Simulation summary

Task: estimate the GGA-PBEsol result for monoclinic MgCdCu₄Si₂Se₈ (Pm) (-2% biaxial strain in the (001) plane).
Answer: hole mass (harmonic mean over directions) 0.311 m_e, energy relative to the unstrained cell 6.035 meV/atom and mean in-plane stress, positive in tension -2.164 GPa

Q: What does GGA-PBE give for monoclinic Li₂TeO₃ (Cc) (remark: doubtful)?
A: The hole mass (harmonic mean over directions) is 2.210 m_e.

Q: What does r²SCAN give for rhombohedral Sc₂InAlO₆ (R3)?
A: The hole mass (harmonic mean over directions) is 1.789 m_e.

Task: estimate the LDA result for BaSnP2O8 (C2/m) (+2.4% uniaxial strain along [001]) (remark: doubtful).
Answer: hole mass (harmonic mean over directions) 2.286 m_e

Q: What does LDA give for 4H-ZnS (P6₃mc) (-0.75% biaxial strain in the (0001) plane)?
A: The hole mass (harmonic mean over directions) is 0.405 m_e, the energy relative to the unstrained cell is 1.125 meV/atom and the mean in-plane stress, positive in tension is -1.304 GPa.
Experiment gives unstrained ZnS (phase not stated) a hole mass of 0.58 m_e.

Q: What does GGA-PBEsol give for trigonal GaAl₅P₃As₃ (P3m1) (-2% biaxial strain in the (0001) plane)?
A: The hole mass (harmonic mean over directions) is 0.298 m_e, the energy relative to the unstrained cell is 9.604 meV/atom and the mean in-plane stress, positive in tension is -3.659 GPa.

Task: estimate the GGA-PBE result for tetragonal GaAl₂P₃ (I-4m2) (on the lattice of GaAl2As3).
Answer: hole mass (harmonic mean over directions) 0.240 m_e

Task: estimate the GFN1-xTB (tight binding) result for monoclinic ordered WSe₁.₇₅Te₀.₂₅ (Cm) (+1.6% uniaxial strain along [010]).
Answer: hole mass (harmonic mean over directions) 0.867 m_e, energy relative to the unstrained cell 2.573 meV/atom and uniaxial stress, positive in tension 2.668 GPa

Task: estimate the LDA result for tetragonal MgSnSe₂ (P4/nmm) (remark: doubtful: the gap is so narrow that the bands may be inverted).
Answer: hole mass (harmonic mean over directions) 0.834 m_e

Task: estimate the GLLB-SC result for tetragonal BaSrZr₂O₆ (P4/mmm) (+6.75% shear strain between [100] and [001]) (remark: doubtful).
Answer: hole mass (harmonic mean over directions) 1.567 m_e

Task: estimate the GGA-PBE result for tetragonal ordered CsCl₀.₅Br₀.₅ (P4mm) (-1.5% biaxial strain in the (001) plane) (remark: doubtful).
Answer: hole mass (harmonic mean over directions) 1.801 m_e

Task: estimate the r2SCAN+D4 result for trigonal S (P3₂21) (+1.5% biaxial strain in the (0001) plane, other dimensions held).
Answer: hole mass (harmonic mean over directions) 1.532 m_e, energy relative to the unstrained cell 0.553 meV/atom and mean in-plane stress, positive in tension 0.329 GPa

Q: What does GGA-PBEsol give for alumotantite (AlTaO₄) (remark: doubtful)?
A: The hole mass (harmonic mean over directions) is 1.465 m_e.

Q: What does GGA-PBE give for rhombohedral Ag₂TaNbO₆ (R3)?
A: The hole mass (harmonic mean over directions) is 1.749 m_e.

Q: What does GGA-PBEsol give for anhydrite (CaSO₄) (-1.6% biaxial strain in the (001) plane)?
A: The hole mass (harmonic mean over directions) is 3.292 m_e, the energy relative to the unstrained cell is 4.190 meV/atom and the mean in-plane stress, positive in tension is -2.947 GPa.

Q: What does GGA-PBEsol give for orthorhombic ordered Cd₀.₂₅Zn₀.₇₅O (Imm2) (remark: doubtful: the gap is so narrow that the bands may be inverted)?
A: The hole mass (harmonic mean over directions) is 1.012 m_e.